Formula  Space group  Case  Theory  Result
As1 P1  P3m1  neutral O interstitial (Oᵢ), 36-site supercell  HSE06+D3(BJ)  electronic DOS in a window of about ±0.4 eV centered on the Fermi energy 0.153 states/eV per atom
Pd2 Sb1 Sn4  R-3m  Ag substituting for Pd (Ag_Pd), on 1 of 8 sublattice sites  optB88-vdW  electronic DOS in a window of about ±0.4 eV centered on the Fermi energy 0.463 states/eV per atom
YbNi4As2  P42/mnm  -  r2SCAN+rVV10  electronic DOS in a window of about ±0.4 eV centered on the Fermi energy 1.925 states/eV per atom
θ-manganese mononitride  -  Mg substituting for Mn (Mg_Mn), on 1 of 16 sublattice sites  HSE06  electronic DOS in a window of about ±0.4 eV centered on the Fermi energy 0.190 states/eV per atom; spin polarisation near the Fermi level 10.71 %; total spin magnetic moment of the cell 4.759 Bohr magnetons; largest atomic spin magnetic moment 3.733 Bohr magnetons
Al4 Mo11 Nb1  Amm2  -  HSE06  electronic DOS in a window of about ±0.4 eV centered on the Fermi energy 0.326 states/eV per atom
VTaMo2O10  P4mm  -  r2SCAN  electronic DOS in a window of about ±0.4 eV centered on the Fermi energy 0.261 states/eV per atom; spin polarisation near the Fermi level 3.61 %; largest atomic spin magnetic moment 0.749 Bohr magnetons
La2 Pd1 Ru1  Fm-3m  neutral Ru vacancy (V_Ru), 32-site supercell  PBEsol  electronic DOS in a window of about ±0.4 eV centered on the Fermi energy 0.597 states/eV per atom
Ti8C4O3  C2/m  S substituting for C (site 3 of 3), 1 in 8  HSE06  electronic DOS in a window of about ±0.4 eV centered on the Fermi energy 0.331 states/eV per atom
Nb1 Rh1  P4/mmm  Mo substituting for Rh (Mo_Rh), on 1 of 16 sublattice sites  HISS  electronic DOS in a window of about ±0.4 eV centered on the Fermi energy 0.586 states/eV per atom
Ta6CoC3S6  C2/m  -  r2SCAN+rVV10  electronic DOS in a window of about ±0.4 eV centered on the Fermi energy 0.275 states/eV per atom; spin polarisation near the Fermi level -9.54 %; largest atomic spin magnetic moment 1.790 Bohr magnetons
Cu1 Hf5 Sb3  P6₃/mcm  -  HSE06  electronic DOS in a window of about ±0.4 eV centered on the Fermi energy 0.424 states/eV per atom
Ag4 Au4 Pd1  I4/mmm  Li substituting for Ag (Li_Ag), on 1 of 12 sublattice sites  LDA  electronic DOS in a window of about ±0.4 eV centered on the Fermi energy 0.245 states/eV per atom
TaNi9Sb2  P4/mmm  Ti substituting for Ta, 1 in 4  PBEsol  electronic DOS in a window of about ±0.4 eV centered on the Fermi energy 0.644 states/eV per atom
Bi1 La3 O1  R-3m  Ge substituting for Bi (Ge_Bi), on 1 of 7 sublattice sites  r2SCAN+rVV10  electronic DOS in a window of about ±0.4 eV centered on the Fermi energy 0.970 states/eV per atom
Bi1 Se6 Sn5  C2/m  -  HLE17  electronic DOS in a window of about ±0.4 eV centered on the Fermi energy 0.309 states/eV per atom
Fe1 Ni2 Rh1  P4/mmm  -  r2SCAN-L  electronic DOS in a window of about ±0.4 eV centered on the Fermi energy 0.778 states/eV per atom; spin polarisation near the Fermi level -22.15 %; largest atomic spin magnetic moment 2.966 Bohr magnetons